Simulation summary

bare W(110) versus amorphous HfO2 with 6.7 OH per nm², initial uptake of tetrakis(dimethylamido)hafnium after the inhibitor iodoethane (100 Pa; a layer with a one-molecule gap in each cell wherever it stays), precursor at 10 Pa / transition-state theory on r²SCAN+rVV10 (no better than guessing on published processes) (remark: this method missed its lab check on sticking probabilities; first steps on ideal surfaces, not a film's selectivity; one patch of a glass that a learned potential made; this approach missed its lab check on selectivity; uptake on HfO2 may be too low; uptake on W(110) may be too high) / log10 of the uptake rate on W(110) over that on HfO2 (150 °C): -5.9 / log10 of the uptake rate on W(110) over that on HfO2 (250 °C): -6.6